a single Cu adatom on Co(0001) with Mg in a quarter of its top layer by RPBE (remark: the added element's arrangement is assumed) -> adatom–Co bond length (shortest) at the most stable site 2.45 angstrom, elevation above the unadsorbed surface's outermost atom at the energetically lowest site 1.05 angstrom, Bader partial charge at the energetically preferred site -0.40 e, magnitude of the Hirshfeld atomic spin population N↑ − N↓ of the adatom at the minimum-energy site 0.04 μ_B